Relaxed structures from a DFT study of interstitial N in MgZn7Se8 (F-43m)

They can include metastable forms and reference structures, such as a clean host or a free molecule. Learned potentials proposed many of the starting structures, and made any amorphous part.

A periodic cell (Mg4NSe32Zn28, charge -3), relaxed in HSE06:
65
Lattice="0 11.4043 0 -11.4043 0 0 0 0 11.4043" pbc="T T T"
Mg -0.272 0.273 0.271
Zn -2.532 2.517 0.312
Se -9.679 1.427 1.438
Se -4.552 1.424 1.415
N -1.417 1.413 1.416
Se -7.146 4.331 1.448
Se -1.431 4.546 1.429
Se -9.909 7.122 1.43
Se -1.42 9.674 1.418
Se -7.125 9.908 1.429
Se -4.329 7.148 1.452
Zn -2.524 0.301 2.525
Zn -0.313 2.519 2.529
Zn -5.787 2.865 2.859
Zn -8.588 5.658 2.904
Zn -2.868 5.785 2.868
Zn -11.386 8.464 2.869
Zn -5.654 8.597 2.9
Zn -8.466 11.381 2.876
Se -4.139 10.04 4.138
Se -10.018 4.157 4.161
Se -7.144 1.454 4.325
Se -4.281 4.281 4.279
Se -7.123 7.136 4.276
Se -1.452 7.148 4.327
Se -9.973 9.974 4.284
Se -1.417 1.425 4.552
Mg -5.647 11.345 5.645
Zn -8.59 2.898 5.661
Mg -11.339 5.662 5.656
Zn -5.702 5.699 5.7
Zn -8.553 8.554 5.706
Zn -2.901 8.597 5.651
Zn -2.862 2.863 5.787
Zn -11.391 11.392 5.796
Se -9.907 1.432 7.128
Se -4.328 1.454 7.144
Se -7.13 4.281 7.129
Se -1.451 4.331 7.144
Se -4.278 7.136 7.12
Se -1.431 9.908 7.124
Se -9.957 7.168 7.166
Se -7.158 9.963 7.156
Zn -11.394 2.867 8.468
Zn -2.877 11.381 8.464
Zn -5.665 2.898 8.591
Zn -8.56 5.7 8.559
Zn -2.906 5.658 8.587
Zn -11.381 8.601 8.607
Zn -5.707 8.555 8.551
Zn -8.604 11.372 8.602
Se -1.44 1.426 9.676
Se -7.132 1.433 9.908
Se -1.432 7.122 9.909
Se -4.163 4.157 10.017
Se -9.977 4.281 9.974
Se -7.167 7.168 9.955
Se -4.286 9.974 9.972
Se -10.057 10.055 10.056
Mg -5.657 5.663 11.337
Zn -8.473 2.869 11.392
Zn -11.399 5.784 11.397
Zn -2.873 8.464 11.385
Zn -8.608 8.601 11.379
Zn -5.797 11.392 11.389

A periodic cell (Mg4NSe32Zn28, charge -2, net moment 1 μB), relaxed in HSE06 with forces of up to 0.13 eV/Å left:
65
Lattice="0 11.4043 0 -11.4043 0 0 0 0 11.4043" pbc="T T T"
Mg -0.16 0.163 0.349
Zn -2.63 2.612 0.392
Se -9.644 1.449 1.448
Se -4.574 1.425 1.422
N -1.425 1.374 1.416
Se -7.147 4.318 1.446
Se -1.422 4.543 1.435
Se -9.915 7.114 1.429
Se -1.43 9.625 1.424
Se -7.126 9.928 1.428
Se -4.316 7.145 1.453
Zn -2.625 0.177 2.455
Zn -0.202 2.608 2.457
Zn -5.804 2.877 2.885
Zn -8.576 5.662 2.897
Zn -2.876 5.791 2.892
Zn -11.379 8.433 2.892
Zn -5.665 8.589 2.888
Zn -8.453 11.377 2.903
Se -4.147 10.025 4.139
Se -10.004 4.173 4.171
Se -1.414 1.43 4.326
Se -7.152 1.46 4.344
Se -4.288 4.291 4.28
Se -7.127 7.143 4.281
Se -1.456 7.144 4.347
Se -9.973 9.967 4.271
Zn -11.401 0.011 5.698
Zn -8.609 2.896 5.693
Zn -2.842 2.852 5.689
Mg -11.342 5.65 5.694
Zn -5.713 5.716 5.71
Zn -8.549 8.558 5.71
Zn -2.885 8.617 5.676
Mg -5.632 11.36 5.672
Se -9.984 1.432 7.129
Se -4.246 1.459 7.146
Se -7.135 4.296 7.133
Se -1.451 4.251 7.146
Se -4.283 7.146 7.12
Se -1.428 9.991 7.122
Se -9.951 7.182 7.172
Se -7.164 9.968 7.159
Zn -5.718 8.556 8.546
Zn -2.857 0.003 8.553
Zn -0.024 2.84 8.559
Zn -5.647 2.897 8.561
Zn -2.9 5.645 8.552
Zn -8.563 5.713 8.56
Zn -11.396 8.619 8.583
Zn -8.62 11.387 8.58
Se -7.126 1.436 9.886
Se -1.448 1.43 9.898
Se -1.43 7.111 9.883
Se -4.17 4.172 10.003
Se -9.979 4.285 9.977
Se -7.174 7.176 9.951
Se -10.039 10.036 10.041
Se -4.289 9.966 9.975
Mg -5.669 5.672 11.336
Zn -8.454 2.886 11.36
Zn -11.387 5.788 11.372
Zn -2.883 8.436 11.356
Zn -8.6 8.594 11.391
Zn -5.805 11.384 11.36

A periodic cell (Mg4NSe32Zn28, charge +3), relaxed in HSE06:
65
Lattice="0 11.4043 0 -11.4043 0 0 0 0 11.4043" pbc="T T T"
Mg -5.787 5.669 0.045
Zn -8.544 8.553 0.04
Zn -5.68 0.124 0.064
Zn -8.777 2.808 0.143
Zn -11.37 5.754 0.056
Se -10.27 0.055 1.133
N -10.205 1.715 1.26
Se -1.417 4.329 1.4
Se -7.054 9.99 1.428
Se -4.236 1.504 1.455
Se -7.251 4.199 1.486
Se -4.28 7.118 1.543
Se -9.944 7.168 1.464
Se -1.125 10.318 1.469
Zn -11.324 2.838 2.642
Zn -2.806 0.207 2.938
Zn -5.68 2.918 2.853
Zn -8.512 5.734 2.91
Zn -2.777 5.7 2.908
Zn -11.337 8.549 2.894
Zn -5.647 8.592 2.932
Zn -8.156 11.093 3.252
Se -9.946 4.209 4.164
Se -4.152 10.033 4.235
Se -7.121 1.532 4.289
Se -1.311 1.56 4.278
Se -4.276 4.351 4.283
Se -7.098 7.187 4.316
Se -1.435 7.249 4.264
Se -9.975 9.999 4.371
Mg -11.365 5.7 5.641
Mg -5.657 0.04 5.728
Zn -11.36 0.131 5.747
Zn -8.571 2.923 5.728
Zn -2.796 2.991 5.682
Zn -5.681 5.755 5.745
Zn -2.842 8.617 5.741
Zn -8.473 8.586 5.788
Se -4.322 1.659 7.098
Se -7.142 4.349 7.141
Se -9.951 1.507 7.173
Se -1.421 4.336 7.189
Se -9.881 7.143 7.164
Se -4.254 7.211 7.155
Se -7.15 10.043 7.238
Se -1.421 10.121 7.202
Zn -0.033 8.46 8.329
Zn -2.923 0.366 8.457
Zn -2.864 5.749 8.545
Zn -8.507 0.159 8.601
Zn -0.003 2.901 8.573
Zn -5.766 2.968 8.628
Zn -8.514 5.701 8.646
Zn -5.682 8.614 8.562
Se -1.406 1.473 10.003
Se -10.006 4.314 10.027
Se -4.234 4.326 9.975
Se -7.138 7.242 9.979
Se -1.384 7.274 10.02
Se -4.199 10.128 9.985
Se -7.166 1.525 10.107
Se -9.982 10.188 10.14
Mg -1.222 10.329 10.234
Zn -3.22 8.305 11.236
Zn -2.848 2.899 11.396

A periodic cell (Mg4NSe32Zn28, charge +2, net moment 1 μB), relaxed in HSE06:
65
Lattice="0 11.4043 0 -11.4043 0 0 0 0 11.4043" pbc="T T T"
Zn -2.857 2.882 0.004
Mg -5.757 5.666 0.031
Zn -0.01 5.773 0.047
Zn -5.731 0.096 0.067
Zn -8.781 2.895 0.2
Se -10.241 0.32 1.147
N -10.205 2.016 1.428
Se -1.461 4.354 1.406
Se -7.101 9.956 1.413
Se -4.256 1.483 1.451
Se -7.217 4.248 1.507
Se -4.28 7.15 1.506
Se -9.959 7.166 1.462
Se -0.944 10.463 1.582
Zn -11.361 2.977 2.758
Zn -5.703 2.895 2.866
Zn -2.829 5.719 2.893
Zn -8.511 5.772 2.916
Zn -11.289 8.576 2.935
Zn -5.659 8.618 2.897
Zn -2.787 0.246 2.955
Zn -8.376 11.123 3.109
Se -7.2 1.488 4.22
Se -9.924 4.281 4.228
Se -1.464 7.259 4.226
Se -4.14 10.038 4.2
Se -1.323 1.594 4.332
Se -4.282 4.328 4.29
Se -7.063 7.192 4.31
Se -9.961 9.947 4.469
Mg -0.032 5.71 5.635
Mg -5.683 0.041 5.656
Zn -8.566 2.899 5.723
Zn -2.837 2.967 5.739
Zn -5.684 5.736 5.748
Zn -2.844 8.623 5.733
Zn -11.387 0.104 5.773
Zn -8.444 8.543 5.823
Se -4.334 1.584 7.122
Se -7.122 4.301 7.143
Se -9.875 7.046 7.097
Se -4.252 7.197 7.147
Se -9.95 1.492 7.174
Se -1.436 4.32 7.206
Se -7.106 10.038 7.209
Se -1.417 10.061 7.188
Zn -11.262 8.494 8.348
Zn -2.901 0.242 8.451
Zn -8.542 0.074 8.598
Zn -11.389 2.894 8.58
Zn -5.783 2.898 8.648
Zn -8.515 5.678 8.616
Zn -2.864 5.748 8.559
Zn -5.679 8.61 8.558
Se -9.932 9.879 9.859
Se -1.431 1.476 9.972
Se -10.015 4.331 10.035
Se -4.239 4.289 9.965
Se -7.114 7.192 9.951
Se -1.374 7.267 9.976
Se -4.227 10.122 9.996
Se -7.238 1.5 10.128
Mg -0.952 10.423 10.377
Zn -3.222 8.269 11.141
Zn -8.561 8.514 11.39

A periodic cell (Mg4NSe32Zn28, charge +3), relaxed in DD-RSH-CAM:
65
Lattice="0 11.4043 0 -11.4043 0 0 0 0 11.4043" pbc="T T T"
Mg -5.793 5.662 0.047
Zn -8.542 8.552 0.036
Zn -5.674 0.122 0.06
Zn -11.371 5.757 0.053
Zn -8.788 2.784 0.151
Se -10.277 0.022 1.128
N -10.208 1.665 1.255
Se -1.411 4.325 1.403
Se -7.057 9.995 1.422
Se -1.129 10.324 1.448
Se -4.237 1.504 1.456
Se -7.255 4.199 1.475
Se -4.297 7.096 1.547
Se -9.944 7.171 1.464
Zn -11.315 2.812 2.628
Zn -5.682 2.923 2.85
Zn -2.81 0.21 2.942
Zn -8.512 5.734 2.909
Zn -2.772 5.698 2.913
Zn -11.345 8.547 2.894
Zn -5.649 8.595 2.929
Zn -8.161 11.106 3.247
Se -9.957 4.209 4.159
Se -4.16 10.04 4.244
Se -7.113 1.534 4.296
Se -1.308 1.56 4.279
Se -4.279 4.354 4.283
Se -7.1 7.191 4.315
Se -1.431 7.245 4.279
Se -9.983 10.003 4.366
Mg -11.363 5.693 5.635
Mg -5.658 0.045 5.727
Zn -8.572 2.928 5.724
Zn -2.793 2.995 5.679
Zn -5.68 5.759 5.747
Zn -11.363 0.129 5.752
Zn -8.477 8.589 5.785
Zn -2.838 8.624 5.75
Se -4.336 1.666 7.084
Se -7.143 4.351 7.139
Se -9.878 7.123 7.147
Se -9.951 1.508 7.172
Se -1.413 4.346 7.186
Se -4.252 7.213 7.16
Se -7.142 10.051 7.23
Se -1.419 10.126 7.221
Zn -0.013 8.452 8.321
Zn -2.93 0.384 8.448
Zn -8.502 0.164 8.598
Zn -0.001 2.903 8.575
Zn -5.769 2.973 8.631
Zn -2.853 5.759 8.554
Zn -5.672 8.624 8.566
Zn -8.51 5.699 8.651
Se -1.399 1.466 10.01
Se -10.002 4.31 10.034
Se -4.237 4.337 9.982
Se -7.124 7.239 9.983
Se -1.375 7.294 10.029
Se -4.18 10.136 9.989
Se -7.166 1.526 10.112
Se -9.999 10.203 10.147
Mg -1.232 10.329 10.221
Zn -3.228 8.299 11.256
Zn -2.846 2.901 11.397

A periodic cell (Mg4NSe32Zn28, charge +2, net moment 1 μB), relaxed in DD-RSH-CAM with forces of up to 0.13 eV/Å left:
65
Lattice="0 11.4043 0 -11.4043 0 0 0 0 11.4043" pbc="T T T"
Zn -2.857 2.88 0.001
Mg -5.757 5.662 0.031
Zn -0.01 5.778 0.045
Zn -5.73 0.091 0.068
Zn -8.773 2.89 0.208
Se -10.257 0.32 1.112
N -10.212 2.006 1.43
Se -1.463 4.355 1.403
Se -7.103 9.955 1.411
Se -4.257 1.481 1.452
Se -7.21 4.256 1.503
Se -4.295 7.133 1.511
Se -9.961 7.168 1.463
Se -0.931 10.477 1.566
Zn -11.375 2.972 2.761
Zn -5.703 2.895 2.867
Zn -2.829 5.719 2.899
Zn -8.51 5.776 2.917
Zn -11.29 8.577 2.939
Zn -5.659 8.622 2.897
Zn -2.787 0.247 2.955
Zn -8.404 11.138 3.086
Se -7.201 1.482 4.217
Se -9.93 4.281 4.225
Se -1.46 7.255 4.238
Se -4.144 10.046 4.208
Se -1.324 1.592 4.34
Se -4.283 4.327 4.292
Se -7.06 7.193 4.312
Se -9.963 9.947 4.475
Mg -5.688 0.044 5.648
Mg -0.032 5.701 5.626
Zn -8.564 2.899 5.719
Zn -2.838 2.971 5.743
Zn -2.842 8.628 5.741
Zn -11.387 0.099 5.779
Zn -5.682 5.737 5.752
Zn -8.441 8.543 5.827
Se -4.353 1.585 7.11
Se -7.121 4.3 7.143
Se -9.87 7.018 7.078
Se -9.948 1.493 7.175
Se -1.427 4.33 7.205
Se -4.251 7.199 7.152
Se -7.095 10.049 7.204
Se -1.418 10.063 7.203
Zn -11.254 8.473 8.325
Zn -2.911 0.255 8.443
Zn -8.543 0.071 8.599
Zn -11.385 2.895 8.581
Zn -8.51 5.674 8.623
Zn -2.855 5.757 8.567
Zn -5.671 8.622 8.565
Zn -5.788 2.897 8.654
Se -9.937 9.861 9.844
Se -1.424 1.467 9.976
Se -10.012 4.328 10.044
Se -4.242 4.296 9.97
Se -7.099 7.188 9.956
Se -1.367 7.286 9.984
Se -4.212 10.132 10.005
Se -7.244 1.498 10.137
Mg -0.941 10.422 10.366
Zn -3.228 8.266 11.158
Zn -8.557 8.514 11.386

A periodic cell (Mg4NSe32Zn28, charge +1, net moment 2 μB), relaxed in DD-RSH-CAM with forces of up to 0.17 eV/Å left:
65
Lattice="0 11.4043 0 -11.4043 0 0 0 0 11.4043" pbc="T T T"
Zn -0.008 5.727 0.016
Zn -8.584 8.571 0.002
Zn -5.637 11.402 0
Mg -0.181 0.091 0.069
Se -9.215 1.304 1.333
Se -4.243 1.422 1.424
Se -1.485 4.322 1.389
Se -9.972 7.127 1.428
Se -7.039 9.913 1.41
N -10.913 1.517 1.459
Se -7.09 4.29 1.456
Se -4.218 7.15 1.451
Se -1.479 9.929 1.494
Zn -5.647 2.841 2.841
Zn -0.213 2.845 2.839
Zn -8.576 5.684 2.847
Zn -0.013 8.515 2.849
Zn -2.859 5.714 2.879
Zn -5.661 8.476 2.881
Zn -2.892 11.362 2.892
Zn -8.253 11.067 3.16
Se -9.985 4.153 4.155
Se -1.472 1.384 4.317
Se -7.096 1.459 4.285
Se -4.281 4.282 4.284
Se -7.156 7.103 4.278
Se -1.44 7.138 4.273
Se -10.011 9.933 4.319
Se -4.276 9.919 4.291
Zn -0.008 0.008 5.738
Zn -8.583 2.84 5.691
Zn -2.849 2.877 5.712
Mg -11.356 5.668 5.66
Zn -5.712 5.701 5.708
Zn -8.557 8.511 5.745
Zn -2.838 8.536 5.727
Mg -5.678 11.389 5.76
Se -9.973 1.423 7.133
Se -4.219 1.452 7.143
Se -7.16 4.276 7.106
Se -1.431 4.275 7.134
Se -4.287 7.125 7.129
Se -1.414 9.972 7.143
Se -9.988 7.157 7.173
Se -7.179 9.952 7.17
Zn -0.013 2.847 8.519
Zn -5.66 2.88 8.478
Zn -8.563 5.724 8.532
Zn -2.834 5.72 8.54
Zn -2.851 11.392 8.547
Zn -5.711 8.546 8.551
Zn -11.385 8.601 8.607
Zn -8.58 11.395 8.573
Se -7.036 1.406 9.907
Se -1.497 1.5 9.916
Se -4.277 4.291 9.92
Se -10.008 4.298 9.955
Se -1.411 7.14 9.976
Se -7.187 7.173 9.952
Se -4.266 9.965 9.966
Se -10.002 10.061 10.063
Zn -8.254 3.128 11.093
Zn -2.898 2.889 11.368
Mg -5.678 5.768 11.384
Zn -2.842 8.551 11.396

A periodic cell (Mg4NSe32Zn28, net moment 1 μB), relaxed in DD-RSH-CAM with forces of up to 0.22 eV/Å left:
65
Lattice="0 11.4043 0 -11.4043 0 0 0 0 11.4043" pbc="T T T"
Zn -0.011 5.712 0.023
Mg -0.098 0.113 0.086
Se -9.328 1.073 1.126
Se -4.251 1.427 1.431
Se -1.495 4.337 1.415
Se -9.971 7.137 1.43
Se -4.231 7.162 1.441
Se -7.055 9.932 1.415
N -11.057 1.554 1.476
Se -7.072 4.312 1.464
Se -1.461 9.937 1.467
Zn -0.143 2.842 2.829
Zn -8.563 5.697 2.849
Zn -5.661 2.851 2.858
Zn -2.868 5.736 2.875
Zn -5.67 8.509 2.864
Zn -11.401 8.552 2.851
Zn -2.856 11.379 2.876
Zn -8.332 11.27 3.042
Se -9.962 4.172 4.173
Se -1.472 1.41 4.326
Se -7.066 1.473 4.333
Se -4.271 4.297 4.299
Se -7.143 7.124 4.28
Se -1.428 7.15 4.27
Se -4.266 9.935 4.274
Se -9.973 9.978 4.295
Mg -11.368 5.654 5.649
Zn -0.005 0.013 5.719
Zn -8.572 2.844 5.711
Zn -2.85 2.873 5.727
Zn -5.719 5.708 5.714
Zn -8.555 8.543 5.729
Zn -2.844 8.544 5.713
Mg -5.666 11.379 5.76
Se -9.972 1.423 7.146
Se -7.15 4.282 7.126
Se -1.423 4.273 7.148
Se -9.963 7.117 7.133
Se -4.278 7.13 7.132
Se -1.412 9.963 7.125
Se -4.226 1.449 7.151
Se -7.168 9.96 7.173
Zn -5.666 2.87 8.503
Zn -2.839 5.71 8.549
Zn -11.375 8.55 8.547
Zn -2.839 11.388 8.539
Zn -0.003 2.846 8.557
Zn -8.568 5.705 8.569
Zn -5.715 8.548 8.558
Zn -8.587 11.381 8.603
Se -7.04 1.41 9.913
Se -1.487 1.471 9.921
Se -4.268 4.277 9.937
Se -9.978 4.267 10.005
Se -1.406 7.129 9.962
Se -7.183 7.175 9.965
Se -10.048 9.995 9.993
Se -4.255 9.96 9.961
Zn -8.335 2.983 11.285
Zn -2.867 2.872 11.386
Mg -5.676 5.759 11.38
Zn -8.598 8.605 11.396
Zn -2.825 8.55 11.393
Zn -5.649 11.398 11.398

A periodic cell (Mg4NSe32Zn28, charge -1), relaxed in DD-RSH-CAM:
65
Lattice="0 11.4043 0 -11.4043 0 0 0 0 11.4043" pbc="T T T"
Mg -0.107 0.104 0.014
Zn -9.062 8.763 0.22
Se -4.318 1.379 1.339
Se -7.108 4.333 1.308
Se -9.962 1.496 1.422
Se -1.439 4.254 1.379
Se -4.272 7.069 1.356
Se -1.501 9.962 1.418
Se -10.176 7.077 1.521
Se -7.213 10.101 1.523
Zn -5.716 2.87 2.723
Zn -5.74 8.508 2.715
Zn -2.903 0.011 2.82
Zn -0.011 2.879 2.832
Zn -8.521 5.707 2.767
Zn -2.845 5.723 2.786
Zn -8.594 0.112 2.924
Zn -0.113 8.593 2.902
Se -1.428 1.418 4.232
Se -4.254 4.237 4.177
Se -9.931 4.267 4.209
Se -7.134 7.123 4.227
Se -4.298 9.925 4.177
Se -7.116 1.51 4.252
Se -1.462 7.12 4.274
Se -10.007 9.997 4.269
Zn -5.684 5.643 5.603
Zn -2.865 8.585 5.633
Zn -0.008 0.023 5.702
Zn -2.857 2.838 5.661
Zn -8.551 2.872 5.691
Mg -11.331 5.725 5.707
Zn -8.572 8.55 5.672
Mg -5.725 11.352 5.682
Se -4.189 7.042 6.973
Se -9.941 1.411 7.114
Se -4.241 1.411 7.096
Se -1.399 4.225 7.085
Se -7.099 4.265 7.07
Se -1.441 9.981 7.072
Se -9.886 7.147 7.203
Se -7.136 9.866 7.162
Zn -5.821 8.15 8.416
Zn -5.696 2.819 8.489
Zn -11.321 2.898 8.532
Zn -2.839 5.642 8.485
Zn -0.049 8.526 8.496
Zn -8.254 5.863 8.621
Zn -8.528 11.339 8.556
Zn -2.851 11.383 8.556
N -6.725 6.716 9.422
Se -4.296 9.903 9.835
Se -7.129 1.406 9.943
Se -1.459 1.526 9.886
Se -4.245 4.216 9.887
Se -9.884 4.377 9.911
Se -1.458 7.108 9.93
Se -10.152 10.066 9.903
Se -7.011 8.046 10.787
Mg -5.827 5.826 11.026
Zn -0.032 5.665 11.33
Zn -5.734 11.271 11.313
Zn -2.894 2.844 11.372
Zn -8.546 2.881 11.356
Zn -2.922 8.552 11.352

A periodic cell (Mg4NSe32Zn28, charge -2, net moment 1 μB), relaxed in DD-RSH-CAM with forces of up to 0.15 eV/Å left:
65
Lattice="0 11.4043 0 -11.4043 0 0 0 0 11.4043" pbc="T T T"
Mg -0.157 0.164 0.36
Zn -2.634 2.618 0.401
Se -9.637 1.443 1.442
Se -4.584 1.425 1.424
N -1.424 1.374 1.414
Se -7.141 4.328 1.438
Se -1.424 4.555 1.436
Se -9.91 7.113 1.429
Se -4.325 7.139 1.446
Se -1.424 9.623 1.419
Se -7.126 9.922 1.429
Zn -2.63 0.173 2.444
Zn -0.196 2.615 2.445
Zn -5.808 2.881 2.89
Zn -8.578 5.657 2.9
Zn -2.882 5.796 2.898
Zn -11.375 8.43 2.897
Zn -5.661 8.591 2.89
Zn -8.449 11.375 2.908
Se -4.148 10.039 4.141
Se -10.023 4.17 4.17
Se -1.416 1.431 4.309
Se -4.288 4.29 4.284
Se -7.128 7.142 4.279
Se -9.975 9.968 4.274
Se -7.147 1.454 4.355
Se -1.449 7.138 4.358
Zn -0.003 0.015 5.693
Zn -2.837 2.847 5.686
Zn -8.613 2.897 5.691
Mg -11.342 5.647 5.692
Zn -5.713 5.716 5.711
Zn -8.549 8.559 5.711
Zn -2.885 8.62 5.674
Mg -5.629 11.363 5.671
Se -9.985 1.432 7.129
Se -4.251 1.452 7.141
Se -7.135 4.292 7.135
Se -1.444 4.256 7.14
Se -4.28 7.146 7.12
Se -1.428 9.991 7.122
Se -9.959 7.174 7.165
Se -7.155 9.977 7.151
Zn -5.719 8.556 8.545
Zn -2.852 0.008 8.556
Zn -0.029 2.836 8.562
Zn -5.64 2.898 8.562
Zn -2.902 5.639 8.553
Zn -8.563 5.713 8.559
Zn -11.393 8.623 8.584
Zn -8.623 11.383 8.581
Se -7.125 1.436 9.878
Se -1.444 1.426 9.916
Se -1.431 7.111 9.876
Se -4.166 4.169 10.022
Se -9.981 4.282 9.974
Se -7.167 7.168 9.959
Se -4.288 9.967 9.973
Se -10.052 10.05 10.055
Mg -5.666 5.67 11.335
Zn -8.45 2.889 11.356
Zn -11.383 5.792 11.366
Zn -2.886 8.434 11.352
Zn -8.601 8.596 11.387
Zn -5.808 11.38 11.355

A periodic cell (Mg4NSe32Zn28, charge -3), relaxed in DD-RSH-CAM:
65
Lattice="0 11.4043 0 -11.4043 0 0 0 0 11.4043" pbc="T T T"
Mg -0.279 0.28 0.277
Zn -2.527 2.513 0.315
Se -9.678 1.425 1.434
Se -4.555 1.425 1.417
N -1.411 1.407 1.41
Se -7.143 4.335 1.442
Se -1.431 4.548 1.429
Se -9.907 7.119 1.43
Se -4.332 7.145 1.448
Se -1.418 9.672 1.417
Se -7.126 9.908 1.429
Zn -2.519 0.304 2.519
Zn -0.316 2.515 2.524
Zn -5.786 2.868 2.861
Zn -8.589 5.656 2.903
Zn -2.871 5.784 2.87
Zn -11.384 8.463 2.871
Zn -5.653 8.598 2.899
Zn -8.467 11.381 2.877
Se -4.138 10.049 4.136
Se -10.031 4.156 4.16
Se -7.143 1.45 4.329
Se -4.28 4.279 4.278
Se -7.124 7.136 4.283
Se -1.448 7.146 4.33
Se -9.976 9.975 4.282
Se -1.419 1.426 4.554
Mg -5.648 11.348 5.646
Zn -8.592 2.898 5.66
Mg -11.34 5.663 5.657
Zn -5.701 5.7 5.7
Zn -8.554 8.556 5.705
Zn -2.9 8.598 5.651
Zn -2.864 2.867 5.787
Zn -11.388 11.389 5.794
Se -9.907 1.431 7.127
Se -4.333 1.45 7.142
Se -7.131 4.289 7.13
Se -1.445 4.336 7.141
Se -4.284 7.136 7.122
Se -1.43 9.906 7.124
Se -9.955 7.164 7.163
Se -7.154 9.964 7.152
Zn -11.392 2.869 8.467
Zn -2.878 11.381 8.464
Zn -5.663 2.898 8.592
Zn -8.562 5.699 8.561
Zn -2.905 5.656 8.588
Zn -11.38 8.601 8.608
Zn -5.706 8.557 8.552
Zn -8.605 11.371 8.604
Se -1.436 1.425 9.675
Se -7.13 1.431 9.907
Se -1.432 7.12 9.907
Se -4.162 4.156 10.03
Se -9.982 4.278 9.979
Se -7.165 7.164 9.953
Se -4.284 9.976 9.974
Se -10.063 10.06 10.062
Mg -5.658 5.664 11.338
Zn -8.472 2.87 11.39
Zn -11.397 5.783 11.395
Zn -2.874 8.464 11.384
Zn -8.609 8.602 11.378
Zn -5.795 11.389 11.386

A periodic cell (Mg4NSe32Zn28, net moment 1 μB), relaxed in HSE06 with forces of up to 0.12 eV/Å left:
65
Lattice="0 11.4043 0 -11.4043 0 0 0 0 11.4043" pbc="T T T"
Zn -5.7 0.045 0.004
Mg -0.053 0.029 0.025
Zn -8.58 2.851 0.02
Zn -2.84 2.865 0.015
Zn -2.897 8.52 0.019
Zn -8.744 8.78 0.139
Se -4.266 1.444 1.437
Se -1.417 4.287 1.437
Se -9.993 7.136 1.421
Se -4.262 7.067 1.436
Se -9.968 1.455 1.481
Se -7.184 4.232 1.482
Se -1.482 9.924 1.463
Se -7.123 10.058 1.482
Zn -5.694 8.51 2.803
Zn -8.572 0.033 2.899
Zn -5.692 2.876 2.856
Zn -0.015 2.859 2.866
Zn -8.554 5.709 2.857
Zn -2.841 5.712 2.865
Zn -0.02 8.55 2.866
Zn -2.858 11.396 2.857
Se -7.154 1.481 4.233
Se -9.961 4.263 4.242
Se -4.249 9.913 4.22
Se -1.43 1.418 4.277
Se -4.269 4.29 4.284
Se -7.129 7.138 4.269
Se -1.444 7.154 4.272
Se -9.983 9.968 4.284
Mg -5.68 0.02 5.651
Zn -8.576 2.836 5.669
Zn -2.841 2.866 5.693
Mg -11.353 5.739 5.745
Zn -5.725 5.694 5.694
Zn -8.557 8.538 5.705
Zn -2.865 8.539 5.7
Zn -0.009 11.392 5.701
Se -9.994 1.433 7.11
Se -4.221 1.45 7.134
Se -7.115 4.206 7.059
Se -1.454 4.272 7.142
Se -4.302 7.135 7.139
Se -7.182 10.011 7.107
Se -1.427 9.961 7.115
Se -9.869 7.152 7.243
Zn -5.579 8.773 8.42
Zn -2.798 0.038 8.531
Zn -5.688 2.838 8.529
Zn -0.026 2.851 8.53
Zn -8.557 0.042 8.553
Zn -8.535 5.553 8.557
Zn -2.851 5.702 8.557
Zn -0.013 8.536 8.553
N -7.186 6.057 9.841
Se -1.458 1.488 9.948
Se -4.207 4.205 9.917
Se -10.016 10.02 9.916
Se -7.131 1.449 9.98
Se -10.037 4.228 9.992
Se -1.439 7.136 9.978
Se -4.206 10.069 9.986
Se -6.845 7.789 10.318
Mg -5.791 5.603 11.287
Zn -0.019 5.697 11.39

A periodic cell (Mg4NSe32Zn28, net moment 1 μB), relaxed in DD-RSH-CAM with forces of up to 0.11 eV/Å left:
65
Lattice="0 11.4043 0 -11.4043 0 0 0 0 11.4043" pbc="T T T"
Zn -5.699 0.047 0.004
Mg -0.055 0.029 0.025
Zn -8.579 2.851 0.019
Zn -2.84 2.866 0.017
Zn -2.9 8.521 0.017
Zn -8.742 8.774 0.133
Se -4.265 1.444 1.439
Se -1.416 4.287 1.439
Se -9.995 7.134 1.422
Se -4.266 7.058 1.43
Se -9.974 1.448 1.474
Se -7.177 4.24 1.475
Se -1.476 9.929 1.455
Se -7.122 10.058 1.477
Zn -5.695 8.51 2.798
Zn -8.57 0.032 2.898
Zn -5.69 2.879 2.855
Zn -0.014 2.859 2.867
Zn -8.554 5.71 2.856
Zn -2.837 5.712 2.868
Zn -0.021 8.55 2.865
Zn -2.857 11.394 2.858
Se -7.146 1.477 4.238
Se -9.967 4.272 4.25
Se -4.257 9.918 4.225
Se -1.43 1.416 4.278
Se -4.268 4.291 4.286
Se -7.129 7.138 4.269
Se -1.436 7.149 4.282
Se -9.983 9.967 4.284
Mg -5.679 0.021 5.648
Zn -8.578 2.836 5.668
Zn -2.84 2.866 5.694
Mg -11.351 5.741 5.747
Zn -5.724 5.697 5.692
Zn -8.554 8.542 5.705
Zn -2.867 8.539 5.701
Zn -0.01 11.39 5.7
Se -9.997 1.432 7.109
Se -4.228 1.443 7.128
Se -7.114 4.208 7.058
Se -1.446 4.28 7.136
Se -4.305 7.132 7.14
Se -7.176 10.021 7.099
Se -1.428 9.961 7.116
Se -9.872 7.148 7.239
Zn -5.585 8.769 8.424
Zn -2.798 0.038 8.533
Zn -5.689 2.839 8.529
Zn -0.025 2.853 8.529
Zn -8.557 0.042 8.552
Zn -8.538 5.549 8.554
Zn -2.851 5.703 8.556
Zn -0.012 8.538 8.554
N -7.181 6.043 9.848
Se -4.213 4.213 9.923
Se -10.024 10.029 9.922
Se -7.132 1.449 9.98
Se -1.452 1.484 9.955
Se -10.038 4.23 9.994
Se -1.44 7.136 9.978
Se -4.209 10.07 9.987
Se -6.844 7.772 10.319
Mg -5.787 5.607 11.29
Zn -0.02 5.699 11.391
